praseodymium zirconium chloride PrZrCl₇ (P1̄) / r2SCAN+rVV10 / formation energy: -2.37 eV per atom
zinc cobalt oxide ZnCoO₂ (R3m) / r2SCAN+U / formation energy: -1.46 eV per atom
PdIn2Se4 (I4/m) / r2SCAN+rVV10 / formation energy: -0.58 eV per atom
Ca-Ru compound Ca₃Ru (Pnma) / r²SCAN / formation energy: 0.11 eV per atom
Ti-Mn-Ga-Al compound Ti₄MnGaAl₂ (P4/mmm) / r²SCAN / formation energy: -0.38 eV per atom
zinc chromium sulfide Zn₂CrS₄ (Pmn2₁) / r2SCAN+rVV10 / formation energy: -0.84 eV per atom
In₂Se₅Si (C222₁) / r2SCAN+rVV10 / formation energy: -0.59 eV per atom
GeSb2Se5 (P-1) / r2SCAN+rVV10 / formation energy: -0.29 eV per atom
lanthanum tungsten oxide LaWO₅ (P1̄) / r2SCAN+rVV10 / formation energy: -2.76 eV per atom
AlAsO₄Sn (P4₂/m) / r2SCAN+rVV10 / formation energy: -2.07 eV per atom
tungsten nickel phosphide WNi₃P₄ (P1̄) / r2SCAN+rVV10 / formation energy: -0.37 eV per atom
barium tin molybdenum nitride Ba₂SnMo₂N₄ (P1̄) / r²SCAN / formation energy: -0.74 eV per atom
SrCuIn5 (P4mm) / r²SCAN / formation energy: -0.30 eV per atom
Fe4AlGe2Si4 (P4/mmm), no spin / r²SCAN / formation energy: -0.12 eV per atom
Zr2IrSn (P21/m) / r²SCAN / formation energy: -0.76 eV per atom
Be₄N₄Si (Pmma) / r²SCAN / formation energy: -1.26 eV per atom
scandium zirconium oxide Sc₂ZrO₅ (P2₁/c) / r²SCAN / formation energy: -3.79 eV per atom
nickel aluminum germanide NiAlGe₂ (P3̄m1) / r²SCAN / formation energy: -0.32 eV per atom
lithium zinc scandium sulfide LiZn₂ScS₄ (P3m1) / r2SCAN+rVV10 / formation energy: -1.44 eV per atom
Ag₂As₂O₇Sr (C2) / r²SCAN / formation energy: -1.48 eV per atom
hafnium zinc phosphide HfZnP (P3m1) / r2SCAN+rVV10 / formation energy: -0.92 eV per atom
Mg₃PSb (C2/m) / r2SCAN+rVV10 / formation energy: -0.64 eV per atom
lutetium manganese oxide Lu₂MnO₄ (P2₁/c) / r2SCAN+U / formation energy: -3.29 eV per atom
Cs₂Cu₃F₁₁Sb (Pm) / r2SCAN+U / formation energy: -2.34 eV per atom
magnesium molybdenum fluoride MgMoF₈ (P4/mcc) / r2SCAN+rVV10 / formation energy: -2.87 eV per atom
praseodymium magnesium chromium oxide Pr₂MgCrO₆ (P1̄) / HSE06 / formation energy: -2.92 eV per atom
niobium copper boride Nb₂Cu₂B (P4/mbm) / r²SCAN / formation energy: -0.14 eV per atom
scandium boride Sc₄B (P3̄m1) / r²SCAN / formation energy: 0.00 eV per atom
MgZrAs2Se6 (P21/c) / r2SCAN+rVV10 / formation energy: -0.80 eV per atom
nickel titanium sulfide Ni₂TiS₄ (C2/m) / r²SCAN / formation energy: -0.89 eV per atom
calcium manganese hafnium selenide CaMnHf₂Se₆ (R3̄m) / r²SCAN / formation energy: -1.27 eV per atom
S₅SiSr₂Zn (P2₁/c) / r²SCAN / formation energy: -1.61 eV per atom